DFT results

| formula | symmetry | system | functional | remark | result |
|---|---|---|---|---|---|
| SiH2 adsorbed on the clean W(110) surface | - | 0.88 intact molecules per nm² | RPBE | the same calculation in r2SCAN+rVV10 missed its lab check; at best metastable, as a reacted form is lower in r2SCAN+rVV10 | adsorption energy (negative if bound) -4.12 eV |
| glassy InGaZnO4 | - | O atom (bonded to 1 Ga and 2 Zn; 3.12 Å from the defect) at an O vacancy holding one H (charge -1; as H on metal; the missing O was bonded to 2 Ga and 2 Zn; nearest metals Zn at 2.0 Å, Ga at 2.0 Å, Zn at 2.0 Å, Ga at 2.4 Å and Zn at 3.3 Å) | HSE06 on r2SCAN geometries | such values missed their lab check; a learned potential made the glass; metals trap two of the electrons, and in HSE06 such forms are almost never as stable as charge +1 | electric quadrupole coupling constant C_Q of the O-17 nucleus -3.45 MHz |
| amorphous SiO2 film surface with an areal OH density of 4.1/nm² | - | tetraisopropoxohafnium adsorbed, simulation cell cross-section 1.45 nm² | transition-state theory on optB88-vdW//r2SCAN+rVV10 | not checked against measurements; one patch of a glass that a learned potential made; the slab has a lower form | Arrhenius desorption activation energy of the intact molecule at 250 °C 1.86 eV; log10 of the rate coefficient for molecular desorption in s⁻¹ at 150 °C -0.9; log10 of the rate coefficient for molecular desorption in s⁻¹ at 250 °C 3.3; log10 of the rate coefficient for molecular desorption in s⁻¹ at 350 °C 6.2; log10 of the rate coefficient for molecular desorption in s⁻¹ at 450 °C 8.2 |
| amorphous In-Ga-Zn oxide (In:Ga:Zn = 1:1:4) | - | Zn atom (bonded to 4 O; 3.95 Å from the defect) at an O vacancy holding one H (charge -1; as H on metal; the missing O was bonded to 2 Ga and 1 Zn; nearest metals Ga at 1.8 Å, Zn at 1.9 Å, Ga at 2.7 Å, Ga at 3.1 Å and Ga at 3.4 Å) | r2SCAN | not checked against measurements; a learned potential made the glass; it may ionize in a larger cell; metals trap two of the electrons, and in HSE06 such forms are almost never as stable as charge +1; without the cell's charged background, about 0.2 eV higher per unit of positive charge; with the core hole its sign may differ | initial-state Zn 1s core-level binding energy shift relative to the Zn average in the defect-free film -0.07 eV; Zn 1s binding energy shift without final-state effects, relative to the same atom in the absence of the defect 0.13 eV |
| gaseous RhBr3 | - | name: rhodium tribromide | binary-encounter-Bethe (BEB) theory on Hartree-Fock orbitals with an ωB97M-V threshold | not checked against measurements; Hartree-Fock's electronic state may differ from DFT's; a ground state's spin is unsure | total EI cross section (70 eV) 16.8 Å²; total EI cross section (100 eV) 16.0 Å²; total EI cross section (200 eV) 12.3 Å²; total EI cross section (500 eV) 7.11 Å²; total EI cross section (1000 eV) 4.28 Å² |
| adsorbed CH3C(O)O on Mo(110) | - | - | rev-vdW-DF2 | - | adsorbate net charge from Bader charge analysis -1.26 e; Δφ on adsorption at 1.12 nm² per adsorbate -0.30 eV; largest harmonic frequency of the adsorbed species 3049 cm-1 |
| cubic boron arsenide | F-43m, #216 | interstitial H atom paired with a B vacancy, most stable geometry for each charge state | r2SCAN | not checked against measurements | trap level Et − Ev (0/1-) 0.38 eV; pressure coefficient of the (0/-1) transition level relative to the valence band maximum -14 meV/GPa; d[EC − ε(0/-1)]/dP 7 meV/GPa |
| SiMe3(NMe2) adsorbed on hydroxylated hexagonal La2O3(0001), with 10.0 OH per nm² | - | 0.83 intact molecules per nm² | HSE06-D3//r2SCAN+rVV10 | not checked against measurements; one of several forms of this termination; the surface is metastable, as it has a lower form | adsorption energy (negative if bound) -0.97 eV |
| the gas-phase reaction Zr(NEt2)4 + HF → ZrF(NEt2)3 + HNEt2 | - | - | transition-state theory on r2SCAN-D4//PBE0-D3(BJ) | not checked against measurements; the reactants first form a complex; the barrier from the reactants' complex may be much higher; at the collision or kT/h limit | log10 of the pseudo-first-order rate coefficient (s⁻¹) at 200 °C under 100 Pa of the co-reactant 6.9 |
| bare (0001) face of ruthenium | - | tricarbonyl(trimethylenemethane)ruthenium adsorbed on a full inhibitor layer of CF3COOH (bound by CF3COOH → C2O2F3* + ½ H2; 6.3 per nm²), less one molecule per cell,, 10 Pa gas pressure, 1.57 nm² cell | transition-state theory on optB88-vdW//r2SCAN+rVV10 | not checked against measurements; with estimated vibrations | log10 of the equilibrium fractional coverage of the molecular (non-dissociated) precursor state at 250 °C, ignoring its reactions -10.3 |
| the gas-phase ion-pair formation e⁻ + WOBr4 → WBr4⁺ + O⁻ + e⁻ | - | - | ωB97M-V//ωB97X-D3(BJ) | not checked against measurements | 0 K thermochemical threshold energy 12.15 eV |
| S-doped Cu(111) (one substitutional dopant, site 4.1 Å below the surface) | - | - | r2SCAN+rVV10 on rescaled rev-vdW-DF2 geometries | the same calculation in rev-vdW-DF2 missed its lab check on pure metals | incorporation energy of S in place of Cu (vs. gaseous H2S less H2 for S, crystalline Cu for the removed atom) 0.72 eV |
| Hf0.5Zr0.5O2 (polar orthorhombic Pca2₁) doped with Ba on 6.25% of the cation sublattice and charge-balanced by vacancies on 3.12% of O sites | - | single-domain (001) epitaxial film at +2% in-plane biaxial strain, single Hf15Zr15Ba2O62 SQS, 1 ∥ long axis, 3 ∥ polarization defined relative to the fluorite phase | r2SCAN | not checked against measurements | piezoelectric strain coefficient d33,f of a clamped thin film, normal to the film plane -7.70 pm/V |
| W(CO)6 on fluorinated wurtzite ZnO(10-10), surface F density 11.9 × 10¹⁴ cm⁻² | - | 0.75 intact molecules per nm² | r2SCAN+rVV10 | the surface is metastable, as it has a lower form | E_def(surface) 0.09 eV; molecular deformation energy on adsorption 0.02 eV; interaction energy of the deformed adsorbate and surface -0.87 eV; change in nonlocal dispersion energy on adsorption -0.50 eV |
| NH2/NH-terminated β-Si3N4(0001) with 6.0 NH2 nm⁻² and 6.0 NH nm⁻² | - | surface N atom (bonded to H and Si, and to Sn of the adsorbate; accepting an H bond from N, donating an H bond to N; level with the adsorbate-free surface's top heavy atom) beside the adsorbed product of the step N-H* + Sn(NMe2)4 → N-Sn(NMe2)3* + HNMe2, surface concentration Γ = 0.67 nm⁻² | PBEsol ΔSCF on r2SCAN+rVV10 geometries | its lab check passed, but had no case like this; the product may have lower forms | N 1s XPS binding energy referred to the vacuum level of the surface before adsorption and calibrated to a single measured peak 401.27 eV; N 1s CLS relative to the substrate component 0.72 eV |
| O interstitial in amorphous In-Zn-O (In:Zn = 2:1) | - | at a site where it rests at charge 0 as a peroxide ion, with O bonded to In at 2.21 Å, In at 2.27 Å, In at 2.27 Å, and O bonded to In at 2.09 Å, In at 2.36 Å, In at 2.64 Å | HSE06 | a learned potential made the glass; not checked against measurements, and a related check on crystals missed; a single hole may be bound too weakly; one site in one model | correlation energy U -0.77 eV |
| 4H-silicon carbide | P6_3mc, #186 | interstitial O atom paired with the C self-interstitial, 4H polytype, charge 0, C1 symmetry, local vibrational mode: the 4th highest of 6 | r2SCAN | may lie within the host's longitudinal optical band | ¹²C→¹³C isotope shift of the harmonic frequency for the defect's C atom -4.6 cm-1 |
| aqueous reaction CH3COOH + Ga(OH)2(OGa(OH)2(H2O))(H2O) → Ga(OH)2(OC(O)(CH3))(H2O) + Ga(OH)3(H2O) | - | solutes in molecular (undissociated) form, 1 M in pure water, implicit solvation only | r2SCAN-D4/SMD//B3LYP-D4 | checked against only a few measurements | free energy of reaction ΔGr (T = 25 °C) 25.2 kJ/mol |
| amorphous In-Ga-Zn oxide (In:Ga:Zn = 4:1:1) | - | O atom (bonded to 2 In and 1 Ga at 1.90 to 2.19 Å), defect-free, quenched sample 2 | LAK on r2SCAN geometries | such values missed their lab check; a learned potential made the glass | electric quadrupole coupling constant C_Q of the O-17 nucleus 4.25 MHz |
| the aqueous cleavage of the Si-Ge bond of Si(GeH3)F2-GeH3 (a cluster model of SiGe) by OH⁻ | - | 3 further explicit waters, etchant at 1 mol/L, associative path | r2SCAN-D4/SMD//B3LYP-D4 | this method missed its lab check; rough, as its top isn't a saddle; ωB97M-V's barriers for Ge and SiGe are far above those from measured etch rates | effective activation Gibbs energy at 25 °C (maximum rise above the lowest preceding minimum, reactants included) 37.9 kJ/mol; log10 of the Eyring rate constant per bond (s⁻¹) at 25 °C and 1 M etchant 6.2 |
| HfCl4 on the bare Ge(111) (2×2) adatom–rest-atom surface | - | 0.60 intact molecules per nm² | r2SCAN+rVV10 | - | Q_Bader(adsorbate), net -0.21 e; ΔE_vac on adsorption 0.73 eV |
| adsorbed CCCC on Rh(111) | - | - | rev-vdW-DF2 | - | minimum adsorbate–surface C–Rh distance 2.01 angstrom; d_max(C-C) within the adsorbate 1.37 angstrom |
| c-indium oxide | - | Y-on-In substitution, 0 charge state, on the indium site with 6 oxygen neighbors between 2.13 and 2.23 Å | r2SCAN | - | mean Bader charge on 3 O atoms at 2.2 Å from the defect centre -1.33 e; mean Bader charge on 3 O atoms at 2.3 Å from the defect centre -1.33 e; mean Bader charge on 6 In atoms at 3.4 Å from the defect centre 1.93 e; mean Bader charge on 2 O atoms at 3.8 Å from the defect centre -1.29 e; Bader charge of one In atom 3.9 Å from the defect center 1.93 e; Bader charge of one O atom 4.8 Å from the defect center -1.29 e |
| Sr-doped m-Hf0.5Zr0.5O2 (P21/c), 3.12 cat% Sr, with 1.56% compensating O vacancies | - | epitaxially strained to the (001) plane of the polar phase at -1% biaxial strain, in its own lowest-energy orientation, single Zr16Hf15SrO63 SQS | r2SCAN+rVV10 | not checked against measurements | orientationally averaged static dielectric constant, clamped cell 18.1; out-of-plane static permittivity at fixed strain, long axis along the film normal and twofold axis in plane 15.6; mean optical dielectric constant 4.72; minimum principal value of the static relative permittivity tensor at fixed strain 15.2; intermediate principal clamped static permittivity ε^S 19.3; highest principal component of the static clamped-strain permittivity 19.9 |
| gas-phase ion-pair dissociation e⁻ + CF3CF2CH3 → CH3CF2CF2⁺ + F⁻ + e⁻ | - | parent molecule: 1,1,1,2,2-pentafluoropropane | B2GP-PLYP-D3(BJ)//ωB97X-D3(BJ) | not checked against measurements | 0 K thermochemical threshold energy 10.50 eV |
| gas-phase dissociative ionization e⁻ + Ge(OMe) → Ge⁺ + OCH3 + 2 e⁻ | - | - | B2GP-PLYP-D3(BJ)//ωB97X-D3(BJ) | not checked against measurements | 0 K thermochemical threshold energy 11.46 eV |
| gaseous InCl2(NH3)⁻ | - | singlet, anion of: amminedichloroindium | ωB97X-D3(BJ) | - | Hirshfeld charge on In 0.02 e; Hirshfeld charge per Cl atom -0.52 e; net charge on the ammine ligand from Hirshfeld population analysis 0.02 e |
| V_O–2F complex near the a-Al2O3/bixbyite In2O3(001) interface | - | 0.1 Å into the a-Al2O3 from interface 1 | r2SCAN | one site in one model; shallow levels aren't counted | lowest-energy charge state throughout the gap of In2O3 (bixbyite) 0.00 e |
| O vacancy in an W(110)/amorphous HfO2/W(110) stack with 6.2 more O per nm² | - | within the amorphous HfO2 layer, d = 4.0 Å from the electrode's outermost plane, interface 1, 4 Hf neighbours, 8.8×10¹³ cm^-2 | HSE06 | one site in one model; only metastable here | ΔN_Bader of the electrode due to the defect (positive for electrons gained) 0.00; shortest distance across the vacancy, Hf-Hf 3.20 angstrom |
| CH overlayer on θ-CuAl2(001) with Al termination | - | cell cross-section 1.46 nm^2 | rev-vdW-DF2 | not checked against measurements; the surface itself rearranges | mean energy of formation per adsorbate from CH4(g) and H2(g) at 9.6 per nm² 1.04 eV |
| an adlayer of Cp on Co(0001) | - | 1.33 nm² cell | optB88-vdW//rev-vdW-DF2 | not checked against measurements; at best metastable in rev-vdW-DF2 | mean energy of formation per adsorbate from CH4(g) and H2(g) at 3.8 per nm² 5.12 eV |
| amorphous oxide with a metal composition of In:Ga:Zn = 3:2:1 | - | O atom (bonded to 1 In, 2 Ga and 1 Zn; to 2 Ga and 1 Zn without the defect; 3.49 Å from the defect) at an O vacancy (charge +2; the missing O was bonded to 2 In, 1 Ga and 1 Zn; nearest metals Zn at 2.5 Å, In at 2.8 Å, Ga at 2.8 Å, In at 3.3 Å and In at 3.5 Å) | HSE06 on r2SCAN geometries | such values missed their lab check; a learned potential made the glass; includes a lasting rearrangement of the glass | electric quadrupole coupling constant C_Q of the O-17 nucleus 1.40 MHz |